DFT results

When AlIn (P4/mmm) is calculated with AM05, the volume is 21.0 Å³/atom.

When the (010) surface of Ga$_{2}$AlAs$_{2}$Sb (Imm2) (4.1 Å thick) is calculated with LAK, the calculated smallest direct gap is 1.425 eV.

When GaSBr (Pmmn) is calculated with PBE+D3(BJ), the volume is 22.9 Å³/atom.

When the (010) surface of AgCu$_{4}$Al$_{5}$ (Cm) (6.1 Å thick) is calculated with r2SCAN, the calculated band gap is 0.00 eV.

When Ni$_{12}$AlGeSi$_{2}$ (I4/mmm) is calculated with SCAN (remark: doubtful), the density of states within about 0.4 eV of the Fermi level is 0.621 states/eV per atom.

When MgPb$_{4}$Se$_{3}$Te$_{2}$ (Cm) is calculated with PBE, the lattice constant a is 13.89 Å, the lattice constant b is 6.338 Å, the lattice constant c is 9.832 Å, the density is 7.289 g/cm³, the mean distance to the nearest neighbour is 2.933 Å and the β of the conventional cell is 134.9 °.

We ran HSE06 on the (001) surface of trirutile cobalt tantalate (4.5 Å thick) and found that its largest spin moment on one atom is 2.764 μB.

We ran PBEsol on the (100) surface of Co$_{3}$Pd (Imm2) (6.4 Å thick) and found that its mean distance to the nearest neighbour is 2.386 Å, its distance between the film's outermost nuclei is 5.457 Å and its shortest distance between two atoms is 2.327 Å.